{"compound": "BiSbTe2", "space_group": "P3m1", "method": "MACE-MPA-0+D3(BJ) (machine-learned potential)", "atomic volume [A^3/atom]": 33}
{"compound": "VNb2TaO10", "space_group": "Pm, no. 6", "system": "+1% uniaxial strain along [010]", "method": "HSEsol", "calculated bandgap [eV]": 2.8}
{"compound": "Ag2YTm", "space_group": "Fm-3m, no. 225", "system": "+1.5% biaxial strain in the (111) plane", "method": "DFT-PBE", "net spin moment [μB per atom]": 0.3}
{"compound": "ordered Ge0.2Si0.8C", "space_group": "R3m, no. 160", "method": "SevenNet-0 (machine-learned potential)", "remark": "without LO-TO splitting", "top zone-centre optical mode [cm⁻¹]": 840}
{"compound": "Ti2N2O", "space_group": "I4/mmm, no. 139", "method": "DFT-PBE", "remark": "without LO-TO splitting", "top zone-centre optical mode [cm⁻¹]": 744}
{"compound": "ordered PtGe0.25Si0.75", "space_group": "Cmc21, no. 36", "method": "PET-OMAD-S (machine-learned potential)", "VRH shear modulus G [GPa]": 60.96, "VRH Young's modulus [GPa]": 164.3, "ν (Hill average)": 0.348, "polycrystalline longitudinal sound velocity [km/s]": 4.517, "polycrystalline transverse sound velocity [km/s]": 2.182, "Debye characteristic temperature from elastic data [K]": 294.8}
{"compound": "orthorhombic tridymite (SiO2)", "space_group": "C2221, no. 20", "system": "+3% uniaxial strain along [010]", "method": "revPBE", "electron band mass [m_e]": 0.56, "lab value": "SiO2 (amorphous): electron mass = 0.5 m_e (film, tunnelling effective mass, thermally grown thin oxide, Fowler-Nordheim tunnelling)"}
{"compound": "Al4YBN6", "space_group": "P3m1, no. 156", "system": "at 12 GPa", "method": "DFT-PBE", "remark": "doubtful", "electron band mass [m_e]": 1.73}